isolated Ca⁰–As⁰ atom pair, projectile: As, target: Ca at rest, energy: lab frame, scattering: classical, potential: repulsive part, state: lowest found
functional: scalar-relativistic r2SCAN
remark: not checked against measurements
Sn at 287 eV: 509 eV Å²
Sn at 861 eV: 899 eV Å²
Sn at 2869 eV: 1460 eV Å²
Sn at 8608 eV: 2180 eV Å²

an isolated pair of neutral S and Ga atoms, lowest electronic state found, classical scattering by the repulsive part of the potential, Ga striking S at rest, by laboratory energy
functional: scalar-relativistic r2SCAN
remark: not checked against measurements
Sn at 317 eV: 439 eV Å²
Sn at 952 eV: 771 eV Å²
Sn at 3175 eV: 1340 eV Å²
Sn at 9524 eV: 1910 eV Å²

isolated F⁰–Ni⁰ atom pair, projectile: Ni, target: F at rest, energy: lab frame, scattering: classical, potential: repulsive part, state: lowest found
functional: scalar-relativistic r2SCAN
remark: not checked against measurements
Sn at 409 eV: 339 eV Å²
Sn at 1227 eV: 583 eV Å²
Sn at 4089 eV: 955 eV Å²
Sn at 12268 eV: 1320 eV Å²

an isolated pair of neutral Co and W atoms, lowest electronic state found, classical scattering by the repulsive part of the potential, Co striking W at rest, by laboratory energy
functional: scalar-relativistic r2SCAN
remark: not checked against measurements
Sn at 132 eV: 189 eV Å²
Sn at 396 eV: 379 eV Å²
Sn at 1321 eV: 749 eV Å²
Sn at 3962 eV: 1260 eV Å²

isolated Ti⁰–Cr⁰ atom pair, projectile: Ti, target: Cr at rest, energy: lab frame, scattering: classical, potential: repulsive part, state: lowest found
functional: scalar-relativistic r2SCAN
remark: not checked against measurements
Sn at 192 eV: 272 eV Å²
Sn at 576 eV: 511 eV Å²
Sn at 1921 eV: 939 eV Å²
Sn at 5762 eV: 1370 eV Å²

isolated Ga⁰–Pb⁰ atom pair, projectile: Ga, target: Pb at rest, energy: lab frame, scattering: classical, potential: repulsive part, state: lowest found
functional: scalar-relativistic r2SCAN
remark: not checked against measurements
Sn at 134 eV: 244 eV Å²
Sn at 401 eV: 478 eV Å²
Sn at 1337 eV: 906 eV Å²
Sn at 4010 eV: 1500 eV Å²

isolated P⁰–Ga⁰ atom pair, projectile: P, target: Ga at rest, energy: lab frame, scattering: classical, potential: repulsive part, state: lowest found
functional: scalar-relativistic r2SCAN
remark: not checked against measurements
Sn at 144 eV: 190 eV Å²
Sn at 433 eV: 337 eV Å²
Sn at 1444 eV: 585 eV Å²
Sn at 4333 eV: 821 eV Å²

isolated Na⁰–Ga⁰ atom pair, projectile: Ga, target: Na at rest, energy: lab frame, scattering: classical, potential: repulsive part, state: lowest found
functional: scalar-relativistic r2SCAN
remark: not checked against measurements
Sn at 403 eV: 423 eV Å²
Sn at 1210 eV: 755 eV Å²
Sn at 4033 eV: 1200 eV Å²
Sn at 12098 eV: 1640 eV Å²

isolated Ne⁰–Sr⁰ atom pair, projectile: Ne, target: Sr at rest, energy: lab frame, scattering: classical, potential: repulsive part, state: lowest found
functional: scalar-relativistic r2SCAN
remark: not checked against measurements
Sn at 123 eV: 118 eV Å²
Sn at 369 eV: 201 eV Å²
Sn at 1230 eV: 331 eV Å²
Sn at 3691 eV: 445 eV Å²

isolated Fe⁰–Nb⁰ atom pair, projectile: Fe, target: Nb at rest, energy: lab frame, scattering: classical, potential: repulsive part, state: lowest found
functional: scalar-relativistic r2SCAN
remark: not checked against measurements
Sn at 160 eV: 263 eV Å²
Sn at 480 eV: 520 eV Å²
Sn at 1601 eV: 1010 eV Å²
Sn at 4803 eV: 1590 eV Å²

an isolated pair of neutral Be and Kr atoms, lowest electronic state found, classical scattering by the repulsive part of the potential, Kr striking Be at rest, by laboratory energy
functional: scalar-relativistic r2SCAN
remark: not checked against measurements
Sn at 1030 eV: 428 eV Å²
Sn at 3089 eV: 635 eV Å²
Sn at 10298 eV: 892 eV Å²
Sn at 30895 eV: 1010 eV Å²

isolated O⁰–Os⁰ atom pair, projectile: O, target: Os at rest, energy: lab frame, scattering: classical, potential: repulsive part, state: lowest found
functional: scalar-relativistic r2SCAN
remark: not checked against measurements
Sn at 108 eV: 41.9 eV Å²
Sn at 325 eV: 80.6 eV Å²
Sn at 1084 eV: 145 eV Å²
Sn at 3252 eV: 212 eV Å²

an isolated pair of neutral Mn and Se atoms, lowest electronic state found, classical scattering by the repulsive part of the potential, Se striking Mn at rest, by laboratory energy
functional: scalar-relativistic r2SCAN
remark: not checked against measurements
Sn at 244 eV: 445 eV Å²
Sn at 731 eV: 828 eV Å²
Sn at 2437 eV: 1440 eV Å²
Sn at 7312 eV: 2160 eV Å²

isolated O⁰–Cu⁰ atom pair, projectile: O, target: Cu at rest, energy: lab frame, scattering: classical, potential: repulsive part, state: lowest found
functional: scalar-relativistic r2SCAN
remark: not checked against measurements
Sn at 125 eV: 85.6 eV Å²
Sn at 376 eV: 147 eV Å²
Sn at 1252 eV: 243 eV Å²
Sn at 3755 eV: 327 eV Å²

isolated B⁰–Mn⁰ atom pair, projectile: B, target: Mn at rest, energy: lab frame, scattering: classical, potential: repulsive part, state: lowest found
functional: scalar-relativistic r2SCAN
remark: not checked against measurements
Sn at 120 eV: 57.8 eV Å²
Sn at 359 eV: 97.9 eV Å²
Sn at 1197 eV: 141 eV Å²
Sn at 3590 eV: 169 eV Å²

isolated Cr⁰–Mo⁰ atom pair, projectile: Cr, target: Mo at rest, energy: lab frame, scattering: classical, potential: repulsive part, state: lowest found
functional: scalar-relativistic r2SCAN
remark: not checked against measurements
Sn at 154 eV: 246 eV Å²
Sn at 463 eV: 488 eV Å²
Sn at 1542 eV: 942 eV Å²
Sn at 4626 eV: 1460 eV Å²